Simulation summary

- single Bi atom on freestanding pristine monolayer 1H-MoTe2: rev-vdW-DF2 on r2SCAN+rVV10 geometries (remark: the same calculation in r2SCAN+rVV10 missed its lab check) binding energy at the most stable site, relative to the free atom (positive = bound) 0.46 eV, energy at the top of the pass-through barrier, relative to the atom far from the sheet 1.39 eV
- one Ti atom on a free-standing trigonal-prismatic (1H) TaS2 monolayer missing one S atom from its upper face: rev-vdW-DF2 (remark: the same calculation in r2SCAN+rVV10 missed its lab check) binding energy at the most stable site, relative to the free atom (positive = bound) 5.77 eV, energy at the top of the pass-through barrier, relative to the atom far from the sheet -3.38 eV, energy at the most stable site relative to bulk Ti -0.38 eV, ΔETS for passing through the sheet (ref. bulk Ti) 2.01 eV, energy at the global minimum site vs. adatom on the pristine sheet 0.82 eV, relative energy of the pass-through transition state (zero: adatom on pristine sheet) 3.21 eV
- one Zr atom on free-standing monolayer 1H-MoS2 with two S vacancies, one in each face and as close as they can be: rev-vdW-DF2 on r2SCAN+rVV10 geometries (remark: the same calculation in r2SCAN+rVV10 missed its lab check) binding energy at the most stable site, relative to the free atom (positive = bound) 6.50 eV, energy at the top of the pass-through barrier, relative to the atom far from the sheet -2.46 eV, energy at the global minimum site vs. adatom on the pristine sheet -3.10 eV, relative energy of the pass-through transition state (zero: adatom on pristine sheet) 0.94 eV
- cubic copper (Fm-3m), H_i–P_Cu defect pair, supercell size: 108 sites: r2SCAN (remark: not checked against measurements) binding energy of the lowest-energy configuration found (positive = attractive) -0.013 eV